{"compound": "alpha-quartz SiO2", "space_group": "P3221", "system": "+1.5% biaxial strain in the (11-20) plane", "method": "HSE03", "calculated E_g [eV]": 7.3, "measured": "unstrained SiO2 (quartz, P3121): band gap 9.0 eV (approximate)"}
{"compound": "WTiO4", "space_group": "Pmn21", "system": "(001) plane strained biaxially by -1%", "method": "PET-OMAD-S (machine-learned potential)", "V/N [A^3/atom]": 11}
{"compound": "HfSnSe2Te2", "system": "two-dimensional crystal, ε_biax = -3% in plane", "method": "DFT-LDA", "density of states N(E) averaged over approximately E_F ± 0.2 eV [states/eV per atom]": 0.260}
{"compound": "Hf2NbMoSi4", "space_group": "Pmmm", "method": "TPSS", "remark": "doubtful: it includes the strain energy of another functional's geometry", "formation energy per atom [eV/atom]": -0.3}